Simulation summary

| crystal | symmetry | system | theory | calculated energy gap [eV] |
|---|---|---|---|---|
| BaPH | R3m | - | HSE06 | 1.52 |
| orthorhombic IrAsTe | Pmn21 | -1% equibiaxial strain in (100) | optB86b-vdW | 0.00 |